Computed values

Q: What does DFT (r2SCAN) give for the (0001) surface of Ti3Ge2N6 [R-3m]?
A: The workfunction is 5.24 eV.

Task: estimate the hybrid DFT (HSE06) result for Pa3Ho3Ce2O16 [Im-3m, cubic].
Answer: E_form -3.78 eV per atom

Task: estimate the r2SCAN+rVV10 result for MgAu2SiS4 [I-42m].
Answer: magnetization M 0.00 Bohr magnetons per atom

Q: What does DFT (r2SCAN) give for BiSc3(BO3)4 [R3]?
A: The E_form is -2.95 eV per atom.

Task: estimate the DFT (r2SCAN) result for ordered In0.2Al0.8P [Cmc21, orthorhombic].
Answer: atomic volume 21.5 Å3/atom

Q: What does r2SCAN+rVV10 give for AlGaZnGeP4 [I-4, tetragonal]?
A: The computed electronic band gap is 1.47 eV.

Q: What does DFT (r2SCAN) give for ThCuTlSeS2 [Cmcm, orthorhombic]?
A: The atomic volume is 26.6 Å3/atom.

Q: What does DFT (r2SCAN) give for CuY2LuO6 [P-1, triclinic]?
A: The atomic volume is 12.7 Å3/atom.

Q: What does r2SCAN+rVV10 give for Sn5Se4 [P21/c]?
A: The computed electronic band gap is 0.19 eV.

Task: estimate the HSE06+D3 result for BaCuZnPTe [Pnma].
Answer: computed smallest direct band-gap energy E_g,dir 0.96 eV, computed band gap in the presence of spin-orbit coupling 0.81 eV, theoretical density 6.33 g cm⁻³ and energy relative to the most stable decomposition products 33 meV per atom

Q: What does GW (G0W0 from r2SCAN) give for CdCa2O3 [C2/m, monoclinic] (start: r²SCAN)?
A: The computed electronic band gap is 4.35 eV.

Task: estimate the r2SCAN+rVV10 result for SnGeO2F4 [P-1, triclinic].
Answer: theoretical density 5.27 g cm⁻³ and cohesive energy (E_coh) 4.39 eV per atom